Computed values

Task: estimate the r2SCAN+rVV10 result for Hf0.5Zr0.5O2 with the monoclinic P21/c structure and 6.25% cationic substitution by Ge (clamped to the polar phase's (001) plane at +3% biaxial strain, in its own lowest orientation, one quasi-random Hf15Zr15Ge2O64 cell).
Answer: effective number of nearest neighbors of Ge 5.1, average bond length of Ge 1.902 Å, effective number of nearest neighbors of Hf 6.4, average bond length of Hf 2.125 Å, effective number of nearest neighbors of Zr 6.4 and average bond length of Zr 2.135 Å

Task: estimate the r2SCAN+rVV10 result for Ge-doped antipolar orthorhombic Pbca ZrO2 with 6.25% of the cation sites occupied by Ge (clamped to the polar phase's (111) plane at +3% biaxial strain, in its own lowest orientation, one quasi-random Zr30Ge2O64 cell).
Answer: effective number of nearest neighbors of Ge 4.8, average bond length of Ge 1.881 Å, effective number of nearest neighbors of Zr 6.6, average bond length of Zr 2.161 Å, effective number of nearest neighbors of O 3.2 and average bond length of O 2.135 Å